First-principles data

Formula  Symmetry  Method  Volume per atom [A^3/atom]
Ho3Cu4Sn4  C2/m  r2SCAN  20.2
AsCl9  C2/c  r2SCAN+D4  30.7